Cd11Hg12BaO24 (space group C2/m), spin polarization neglected by r²SCANh → calculated E_g 1.9 eV
Sr4Mg4HgCo3(PO4)8 (space group P1) by r²SCAN+U → calculated E_g 3.6 eV
CuSi23O48 (space group C2) by hybrid DFT (HSE06) → calculated E_g 2.1 eV
zirconium magnesium molybdate (space group Pna2_1) by hybrid DFT (HSE06) → calculated E_g 5.0 eV